With PBE0-D3(BJ), we obtain for the gas-phase reaction Li(acnac) → Li + acnac (acnac: 4-methylamino-3-penten-2-onato) a reactant Li-N distance to the leaving group of 1.873 Å, a reactant Li-O distance to the leaving group of 1.746 Å, a total Mayer-Wiberg bond order to the leaving ligand of 0.29, a sum of Bader atomic charges over the leaving ligand in the reactant of -0.90 e and an electronic dissociation energy to unrelaxed fragments of 475 kJ mol⁻¹.